First-principles data

CoFeSi [P-62m, hexagonal], (10-10) face, t_film = 15.2 Å; HISS; calculated band gap 0.00 eV
Hf2TlC [P63/mmc], (10-10) surface, 14.3 Å film; vdW-DF2; calculated band gap 0.00 eV
MgS2Zn [Pmc2_1, orthorhombic]; mBEEF; calculated band gap 3.63 eV
SbVZr [I4/mmm, tetragonal], (1 0 0) face, t_film = 8.0 Å; HSE; calculated band gap 0.00 eV
BaAuNiF6 [C2]; HSE; calculated band gap 2.97 eV
GaInLaY [F-43m, cubic]; HSE; calculated band gap 0.00 eV
BeN2OSr3 [P4/mmm, tetragonal], (1 1 0) face, t_film = 7.9 Å; GGA-PBEsol; calculated band gap 0.89 eV
In2LaPdRh [P4/nmm, tetragonal], (1 0 0) face, t_film = 9.1 Å; HSE; calculated band gap 0.00 eV
AlY2Zn [Fm-3m, cubic], (1 1 0) face, t_film = 10.0 Å; HISS; calculated band gap 0.00 eV
ScIn2N3 [Immm]; mBJ; calculated band gap 1.86 eV
AgCdY10 [I4/mmm, tetragonal]; HSEsol; calculated band gap 0.00 eV
CGeSi2 [Fmm2, orthorhombic], (1 0 0) face, t_film = 5.2 Å; HSE; calculated band gap 0.74 eV
AgAl5TiW2 [Fmm2, orthorhombic], (0 1 0) face, t_film = 13.5 Å; WC; calculated band gap 0.00 eV
zirconium monosulfide (ZrS) [P4/nmm, tetragonal], (1 0 0) face, t_film = 8.9 Å; HSE03; calculated band gap 0.00 eV; vs experiment: bulk ZrS (NaCl type, Fm-3m): band gap 0 eV (a metal, no gap)
Ga2In3P4Sb [R3m, rhombohedral], (11-20) face, t_film = 4.1 Å; HSE; calculated band gap 2.30 eV
BiMg8 [I4/mmm, tetragonal], (1 1 0) face, t_film = 13.7 Å; HSE; calculated band gap 0.00 eV